Computed values

Formula & Case & Theory & Remark & Thermodynamic threshold (T = 0 K) [eV] \\
\hline
the gas-phase dissociative ionization e⁻ + AsHBr → AsBr + H⁺ + 2 e⁻ & - & r2SCAN-D4//ωB97X-D3(BJ) & not checked against measurements & 16.34 \\
the gas-phase dissociative electron attachment e⁻ + MoMe → Mo + CH3⁻ & - & PBE0-D3(BJ)//ωB97X-D3(BJ) & not checked against measurements & 2.12 \\
gas-phase dissociative ionization e⁻ + AlMe(nPr) → AlMe⁺ + nPr + 2 e⁻ & - & CCSD(T)//ωB97X-D3(BJ) & not checked against measurements & 9.47 \\
AlH3⁻/AlH3(py) DEA channel (gas phase, intact pyridine as the neutral fragment) & py: pyridine & CCSD(T)//ωB97X-D3(BJ) & not checked against measurements & 0.91 \\
formation of the InH(NiPr2)⁺/H⁻ ion pair in electron collisions with free InH2(NiPr2) molecules & - & B2GP-PLYP-D3(BJ)//ωB97X-D3(BJ) & not checked against measurements & 8.23 \\
formation of the C2F5⁺/I⁻ ion pair in electron collisions with free C2F5I molecules & parent molecule: pentafluoroiodoethane & B2GP-PLYP-D3(BJ)//ωB97X-D3(BJ) & not checked against measurements & 8.51 \\
gas-phase ion-pair formation e⁻ + W(O)Me2 → W(O)Me⁺ + CH3⁻ + e⁻ & - & ωB97M-V//ωB97X-D3(BJ) & not checked against measurements; a ground state's spin is unsure & 10.83 \\
gas-phase dissociative ionization e⁻ + Si(NMe2)(OH) → Si(OH)⁺ + NMe2 + 2 e⁻ & - & CCSD(T)//ωB97X-D3(BJ) & not checked against measurements & 10.69 \\
capture of a free electron by vapor-phase Se(CF3)Cl with dissociation to SeCl⁻ + CF3 & - & PBE0-D3(BJ)//ωB97X-D3(BJ) & not checked against measurements & 0.07 \\
gas-phase ion-pair formation e⁻ + As(OEt)2 → As(OEt)⁻ + OEt⁺ (rearranged) + e⁻ & - & PBE0-D3(BJ)//ωB97X-D3(BJ) & not checked against measurements & 8.42 \\
the gas-phase dissociative ionization e⁻ + GaMe3(SMe2) → GaMe3⁺ + Me2S + 2 e⁻ & - & PBE0-D3(BJ)//ωB97X-D3(BJ) & not checked against measurements & 9.03 \\
gas-phase dissociative electron attachment e⁻ + Rh(MeCp)(C2H4)2 → Rh(C2H4)2⁻ + MeCp & - & ωB97M-V//ωB97X-D3(BJ) & not checked against measurements & 2.41 \\
electron attachment to an isolated Co(SiCl3)(CO)4 molecule with dissociation into neutral Co(CO)4 and the SiCl3⁻ anion & - & PBE0-D3(BJ)//ωB97X-D3(BJ) & not checked against measurements; the double hybrid and the other functionals disagree & -0.35 \\
capture of a free electron by vapor-phase MnBr(CO)5 with dissociation to MnBr(CO)4⁻ + CO & - & PBE0-D3(BJ)//ωB97X-D3(BJ) & not checked against measurements & -1.21 \\
dissociative electron attachment to gas-phase VCl2 yielding Cl⁻ and VCl & - & B2GP-PLYP-D3(BJ)//ωB97X-D3(BJ) & not checked against measurements & 1.28 \\
the gas-phase dissociative electron attachment e⁻ + V(SH)4 → V(SH)3 + SH⁻ & - & CCSD(T)//ωB97X-D3(BJ) & not checked against measurements; some of this molecule's thresholds have a large triples correction & 0.60 \\
gas-phase ion-pair formation e⁻ + i-C3F7CN → CF3CFCN⁻ + CF3⁺ + e⁻ & parent molecule: heptafluoroisobutyronitrile & r2SCAN-D4//ωB97X-D3(BJ) & not checked against measurements & 9.64 \\
dissociative attachment process e + HfOF → O + HfF⁻ in the gas phase & - & B2GP-PLYP-D3(BJ)//ωB97X-D3(BJ) & not checked against measurements & 7.35 \\
gas-phase dissociative electron attachment e⁻ + SeHEt → SeH⁻ + C2H5 & - & r2SCAN-D4//ωB97X-D3(BJ) & not checked against measurements & 0.31 \\
the gas-phase dissociative electron attachment e⁻ + HfCl2(NH2)2 → HfCl(NH2)2 + Cl⁻ & - & B2GP-PLYP-D3(BJ)//ωB97X-D3(BJ) & not checked against measurements & 1.90 \\
the gas-phase ion-pair formation e⁻ + SiCl(OMe)2 → SiCl(OMe)⁻ + OCH3⁺ (rearranged) + e⁻ & - & CCSD(T)//ωB97X-D3(BJ) & not checked against measurements & 9.62 \\
the gas-phase dissociative ionization e⁻ + CHClI → CClI⁺ + H + 2 e⁻ & - & ωB97M-V//ωB97X-D3(BJ) & not checked against measurements & 12.38 \\
gas-phase RuO2(OH)⁺ production via e⁻ + RuO2(OH)2 → RuO2(OH)⁺ + OH + 2e⁻ & - & B2GP-PLYP-D3(BJ)//ωB97X-D3(BJ) & not checked against measurements & 12.56 \\
dissociative (e,2e) reaction of gas-phase MoO2Cl(NH2) leading to neutral MoO2(NH2) and the Cl⁺ ion & - & PBE0-D3(BJ)//ωB97X-D3(BJ) & not checked against measurements & 17.26 \\